Simulation summary

Ca$_{2}$TaN$_{3}$ (calcium tantalum nitride) (Cmce, #64) was studied in DFT (r2SCAN) (remark: has imaginary modes), where its most imaginary phonon frequency equals -107 cm-1 and its highest phonon frequency equals 986 cm-1.
The Sc 2p core level of Sr2ScAlS5 (Cmc21) (reference: scandium, in space group 194) was studied in DFT (r2SCAN), where its binding energy from the valence band top equals 399.32 eV, its binding energy shift equals 1.02 eV, its initial state part of the shift equals -0.50 eV and its screening part of the shift equals 1.52 eV.